First-principles data

According to DFT-PBE, rhombohedral ordered InGa0.5Al0.5Se3 [R3] has a bulk modulus of 61 GPa.
At the SevenNet-l3i5 (machine-learned potential) level, monoclinic MnFe5Co [Cm] shows a bulk modulus of 160 GPa.